Sc2CS [P6_3/mmc, hexagonal] was studied in r²SCAN, where its minimum Sc–C interatomic distance equals 2.34 Å and its minimum Sc–S interatomic distance equals 2.66 Å.